DFT results

cubic Pt3Ge (Fm-3m) (P = 15 GPa) was studied in MACE-MPA-0 (machine-learned potential), where its elastic stiffness coefficient c11 equals 236.3 GPa, its elastic stiffness coefficient c12 equals 332.7 GPa and its elastic stiffness coefficient c44 equals -24.81 GPa.

Within MACE-MPA-0 (machine-learned potential), trigonal ZrSi4C3Ge2 (P3m1) is found to have an elastic stiffness coefficient c11 of 230.8 GPa, an elastic stiffness coefficient c12 of 99.64 GPa, an elastic stiffness coefficient c13 of 74.07 GPa, an elastic stiffness coefficient c33 of 258.6 GPa and an elastic stiffness coefficient c44 of -14.23 GPa.

Within rVV10, cubic IrZr (Pm-3m) (remark: doubtful: the cell is unstable against strain in DFT) is found to have an elastic stiffness coefficient c11 of 168.2 GPa, an elastic stiffness coefficient c12 of 191.6 GPa and an elastic stiffness coefficient c44 of 56.42 GPa.

trigonal ScLaO3 (P3m1) was studied in SevenNet-0 (machine-learned potential), where its elastic stiffness coefficient c11 equals 148.1 GPa, its elastic stiffness coefficient c12 equals 146.8 GPa, its elastic stiffness coefficient c13 equals 52.14 GPa, its elastic stiffness coefficient c33 equals 96.00 GPa and its elastic stiffness coefficient c44 equals 42.11 GPa.

Within PBE, beta-Ti (remark: doubtful: the cell is unstable against strain in DFT) is found to have an elastic stiffness coefficient c11 of 94.08 GPa, an elastic stiffness coefficient c12 of 115.2 GPa and an elastic stiffness coefficient c44 of 38.25 GPa.

Within rev-vdW-DF2, tetragonal Sn3ZnO4 (P4mm) (remark: doubtful: the cell is unstable against strain in DFT) is found to have an elastic stiffness coefficient c11 of 94.32 GPa, an elastic stiffness coefficient c12 of 84.28 GPa, an elastic stiffness coefficient c13 of 12.10 GPa, an elastic stiffness coefficient c33 of 21.93 GPa and an elastic stiffness coefficient c44 of -9.21 GPa.

Within PBEsol, cubic ZnF2 (Fm-3m) (remark: doubtful: the cell is unstable against strain in DFT) is found to have an elastic stiffness coefficient c11 of 271.8 GPa, an elastic stiffness coefficient c12 of 62.30 GPa and an elastic stiffness coefficient c44 of -1.53 GPa.

tetragonal ZrSi5N8 (I-4) was studied in PET-MAD-S 1.6 (machine-learned potential) (remark: doubtful: the cell is unstable against strain in DFT), where its elastic stiffness coefficient c11 equals 259.2 GPa, its elastic stiffness coefficient c12 equals 303.7 GPa, its elastic stiffness coefficient c13 equals 189.9 GPa, its elastic stiffness coefficient c33 equals 273.7 GPa and its elastic stiffness coefficient c44 equals 127.1 GPa.

cubic SnNaSc (F-43m) was studied in PBE (remark: doubtful: the cell is unstable against strain in DFT), where its elastic stiffness coefficient c11 equals 26.58 GPa, its elastic stiffness coefficient c12 equals 42.86 GPa and its elastic stiffness coefficient c44 equals 8.66 GPa.

trigonal Bi8Se3S (P3m1) was studied in GFN1-xTB (tight binding) (remark: doubtful: it relaxed to a cell whose proportions differ from the given one's by over 8%), where its elastic stiffness coefficient c11 equals 99.74 GPa, its elastic stiffness coefficient c12 equals 89.25 GPa, its elastic stiffness coefficient c13 equals 81.41 GPa, its elastic stiffness coefficient c33 equals 97.55 GPa and its elastic stiffness coefficient c44 equals -50.26 GPa.

tetragonal TiO2 (P4_2/nmc) was studied in optB88-vdW (remark: doubtful: the cell is unstable against strain in DFT), where its elastic stiffness coefficient c11 equals 275.3 GPa, its elastic stiffness coefficient c12 equals 328.8 GPa, its elastic stiffness coefficient c13 equals 71.34 GPa, its elastic stiffness coefficient c33 equals 170.8 GPa and its elastic stiffness coefficient c44 equals -82.64 GPa.

Within SevenNet-l3i5 (machine-learned potential), hexagonal Zn3LaSi2 (P6/mmm) is found to have an elastic stiffness coefficient c11 of 79.90 GPa, an elastic stiffness coefficient c12 of 92.03 GPa, an elastic stiffness coefficient c13 of 58.09 GPa, an elastic stiffness coefficient c33 of 126.7 GPa and an elastic stiffness coefficient c44 of 22.54 GPa.